Calculated properties

At the DFT-r2SCAN level, trigonal CaMg3Zn8 in P3m1 shows a plasma frequency of 4.70 eV, a rms Fermi velocity of 6.83 ×10⁵ m/s, a resistivity times mean free path of 16.4 ×10⁻¹⁶ Ω m², a lowest plasma frequency of 4.41 eV, a highest plasma frequency of 4.84 eV and a resistivity times mean free path along best axis of 15.5 ×10⁻¹⁶ Ω m². At the DFT-r2SCAN level, LaRh2Ga2 in P4/nmm shows a plasma frequency of 3.76 eV, a rms Fermi velocity of 4.71 ×10⁵ m/s, a resistivity times mean free path of 17.1 ×10⁻¹⁶ Ω m², a lowest plasma frequency of 2.74 eV, a highest plasma frequency of 4.18 eV and a resistivity times mean free path along best axis of 13.9 ×10⁻¹⁶ Ω m². At the DFT-r2SCAN level, rhombohedral Sc3AuZn8 in R3m shows a plasma frequency of 2.97 eV, a rms Fermi velocity of 3.46 ×10⁵ m/s, a resistivity times mean free path of 20.5 ×10⁻¹⁶ Ω m², a lowest plasma frequency of 2.70 eV, a highest plasma frequency of 3.10 eV and a resistivity times mean free path along best axis of 18.4 ×10⁻¹⁶ Ω m². At the DFT-r2SCAN level, MgZr5In4 in P4/mmm shows a plasma frequency of 4.11 eV, a rms Fermi velocity of 4.65 ×10⁵ m/s, a resistivity times mean free path of 14.6 ×10⁻¹⁶ Ω m², a lowest plasma frequency of 2.41 eV, a highest plasma frequency of 4.73 eV and a resistivity times mean free path along best axis of 11.2 ×10⁻¹⁶ Ω m². According to DFT-r2SCAN, orthorhombic La2ZnSi in Imm2 has a plasma frequency of 3.42 eV, a rms Fermi velocity of 4.78 ×10⁵ m/s, a resistivity times mean free path of 21.5 ×10⁻¹⁶ Ω m², a lowest plasma frequency of 3.22 eV, a highest plasma frequency of 3.74 eV and a resistivity times mean free path along best axis of 18.3 ×10⁻¹⁶ Ω m². According to DFT-r2SCAN, tetragonal PtAuIn4 in P4/mmm has a plasma frequency of 7.46 eV, a rms Fermi velocity of 12.1 ×10⁵ m/s, a resistivity times mean free path of 11.0 ×10⁻¹⁶ Ω m², a lowest plasma frequency of 7.22 eV, a highest plasma frequency of 7.57 eV and a resistivity times mean free path along best axis of 10.7 ×10⁻¹⁶ Ω m². At the DFT-r2SCAN level, orthorhombic ThP7 in P212121 shows a plasma frequency of 2.97 eV, a rms Fermi velocity of 7.64 ×10⁵ m/s, a resistivity times mean free path of 44.5 ×10⁻¹⁶ Ω m², a lowest plasma frequency of 0.92 eV, a highest plasma frequency of 4.76 eV and a resistivity times mean free path along best axis of 18.9 ×10⁻¹⁶ Ω m². At the DFT-r2SCAN level, Mg2Ga4Ge in I4/mmm shows a plasma frequency of 4.88 eV, a rms Fermi velocity of 8.97 ×10⁵ m/s, a resistivity times mean free path of 20.4 ×10⁻¹⁶ Ω m², a lowest plasma frequency of 2.93 eV, a highest plasma frequency of 5.60 eV and a resistivity times mean free path along best axis of 16.2 ×10⁻¹⁶ Ω m². At the r2SCAN+rVV10 level, monoclinic Ta7Se12 in C2/m shows a plasma frequency of 2.15 eV, a rms Fermi velocity of 3.17 ×10⁵ m/s, a resistivity times mean free path of 34.8 ×10⁻¹⁶ Ω m², a lowest plasma frequency of 1.24 eV, a highest plasma frequency of 2.48 eV and a resistivity times mean free path along best axis of 25.5 ×10⁻¹⁶ Ω m². At the DFT-r2SCAN level, hexagonal Sc3Zr3RhTe2 in P-62m shows a plasma frequency of 2.72 eV, a rms Fermi velocity of 2.74 ×10⁵ m/s, a resistivity times mean free path of 21.7 ×10⁻¹⁶ Ω m², a lowest plasma frequency of 1.24 eV, a highest plasma frequency of 4.36 eV and a resistivity times mean free path along best axis of 9.10 ×10⁻¹⁶ Ω m². According to DFT-r2SCAN, orthorhombic Mg2CuIn2 in Ibam has a plasma frequency of 6.25 eV, a rms Fermi velocity of 9.05 ×10⁵ m/s, a resistivity times mean free path of 12.2 ×10⁻¹⁶ Ω m², a lowest plasma frequency of 5.50 eV, a highest plasma frequency of 6.67 eV and a resistivity times mean free path along best axis of 10.7 ×10⁻¹⁶ Ω m². At the DFT-r2SCAN level, monoclinic Fe2Pd8Te in C2/m shows a plasma frequency of 3.54 eV, a rms Fermi velocity of 3.47 ×10⁵ m/s, a resistivity times mean free path of 16.1 ×10⁻¹⁶ Ω m², a lowest plasma frequency of 3.30 eV, a highest plasma frequency of 3.75 eV and a resistivity times mean free path along best axis of 14.7 ×10⁻¹⁶ Ω m². According to DFT-r2SCAN, rhombohedral Ca3Pd2Ga7 in R-3m has a plasma frequency of 4.96 eV, a rms Fermi velocity of 6.46 ×10⁵ m/s, a resistivity times mean free path of 13.7 ×10⁻¹⁶ Ω m², a lowest plasma frequency of 4.55 eV, a highest plasma frequency of 5.16 eV and a resistivity times mean free path along best axis of 12.8 ×10⁻¹⁶ Ω m². According to DFT-r2SCAN, orthorhombic Sc3ZnN in Cmmm has a plasma frequency of 1.07 eV, a rms Fermi velocity of 1.43 ×10⁵ m/s, a resistivity times mean free path of 70.8 ×10⁻¹⁶ Ω m², a lowest plasma frequency of 0.89 eV, a highest plasma frequency of 1.16 eV and a resistivity times mean free path along best axis of 56.9 ×10⁻¹⁶ Ω m². At the DFT-r2SCAN level, hexagonal ordered Mg2RhSn0.5Ge0.5 in P-6m2 shows a plasma frequency of 5.01 eV, a rms Fermi velocity of 7.64 ×10⁵ m/s, a resistivity times mean free path of 16.3 ×10⁻¹⁶ Ω m², a lowest plasma frequency of 1.96 eV, a highest plasma frequency of 5.98 eV and a resistivity times mean free path along best axis of 11.9 ×10⁻¹⁶ Ω m². At the DFT-r2SCAN level, ScHf3Zr4N8 in R-3m shows a plasma frequency of 6.72 eV, a rms Fermi velocity of 8.32 ×10⁵ m/s, a resistivity times mean free path of 9.68 ×10⁻¹⁶ Ω m², a lowest plasma frequency of 6.15 eV, a highest plasma frequency of 6.99 eV and a resistivity times mean free path along best axis of 9.06 ×10⁻¹⁶ Ω m². At the DFT-r2SCAN level, monoclinic La8CoRhPt2 in P2/m shows a plasma frequency of 2.38 eV, a rms Fermi velocity of 3.17 ×10⁵ m/s, a resistivity times mean free path of 29.6 ×10⁻¹⁶ Ω m², a lowest plasma frequency of 2.02 eV, a highest plasma frequency of 2.95 eV and a resistivity times mean free path along best axis of 19.9 ×10⁻¹⁶ Ω m². According to DFT-r2SCAN, monoclinic Ba2Ir2Ga in C2/c has a plasma frequency of 2.54 eV, a rms Fermi velocity of 3.60 ×10⁵ m/s, a resistivity times mean free path of 30.4 ×10⁻¹⁶ Ω m², a lowest plasma frequency of 2.04 eV, a highest plasma frequency of 3.10 eV and a resistivity times mean free path along best axis of 22.1 ×10⁻¹⁶ Ω m². According to DFT-r2SCAN, Sc4Rh2Cu3 in C2/m has a plasma frequency of 3.36 eV, a rms Fermi velocity of 3.61 ×10⁵ m/s, a resistivity times mean free path of 17.0 ×10⁻¹⁶ Ω m², a lowest plasma frequency of 3.00 eV, a highest plasma frequency of 3.94 eV and a resistivity times mean free path along best axis of 13.0 ×10⁻¹⁶ Ω m². According to DFT-r2SCAN, monoclinic Ca3Au4Ge2 in C2/m has a plasma frequency of 3.86 eV, a rms Fermi velocity of 5.37 ×10⁵ m/s, a resistivity times mean free path of 18.9 ×10⁻¹⁶ Ω m², a lowest plasma frequency of 2.75 eV, a highest plasma frequency of 4.93 eV and a resistivity times mean free path along best axis of 11.8 ×10⁻¹⁶ Ω m². According to DFT-r2SCAN, hexagonal LaNi3Au2 in P6/mmm has a plasma frequency of 3.37 eV, a rms Fermi velocity of 3.27 ×10⁵ m/s, a resistivity times mean free path of 16.2 ×10⁻¹⁶ Ω m², a lowest plasma frequency of 2.91 eV, a highest plasma frequency of 4.14 eV and a resistivity times mean free path along best axis of 12.4 ×10⁻¹⁶ Ω m². According to r2SCAN+rVV10, tetragonal Cs2Y2Bi2S in I4/mmm has a plasma frequency of 1.17 eV, a rms Fermi velocity of 2.57 ×10⁵ m/s, a resistivity times mean free path of 109 ×10⁻¹⁶ Ω m², a lowest plasma frequency of 0.65 eV, a highest plasma frequency of 1.35 eV and a resistivity times mean free path along best axis of 89.6 ×10⁻¹⁶ Ω m². According to DFT-r2SCAN, FeNiRh6 in P4/mmm has a plasma frequency of 6.07 eV, a rms Fermi velocity of 4.36 ×10⁵ m/s, a resistivity times mean free path of 6.49 ×10⁻¹⁶ Ω m², a lowest plasma frequency of 5.82 eV, a highest plasma frequency of 6.19 eV and a resistivity times mean free path along best axis of 6.34 ×10⁻¹⁶ Ω m². According to DFT-r2SCAN, hexagonal Sr5In5Sn in P-6m2 has a plasma frequency of 2.28 eV, a rms Fermi velocity of 3.79 ×10⁵ m/s, a resistivity times mean free path of 38.9 ×10⁻¹⁶ Ω m², a lowest plasma frequency of 1.98 eV, a highest plasma frequency of 2.42 eV and a resistivity times mean free path along best axis of 35.0 ×10⁻¹⁶ Ω m².